First-principles data

Compound, Symmetry, Case, Functional, Remark, Volume [Å³ per atom]
SrInGa, P3m1, -, DFT (r2SCAN), doubtful: it relaxed to a cell whose proportions differ from the given one's by over 8%, 29
InGa4PAs4, R3m, under an applied pressure of 1 GPa, PET-OMat-S+D3(BJ) (machine-learned potential), -, 23
Nb3Mo5, Amm2, -, TM, -, 16
Ru4Al3Ge, Pmmm, -, hybrid DFT (HSE06), -, 13
Al3GaN4, Amm2, -, DFT-LDA, -, 11
TaNi, P4/nmm, biaxially strained by -0.75% in the (001) plane, PET-MAD-S 1.6 (machine-learned potential), -, 14
Ag4Sn2Se3STe2, P1, -, DFT (PBEsol), -, 28
YFI2, P63/mmc, biaxially strained by -1.5% in the (11-20) plane, HSE06+D3, -, 28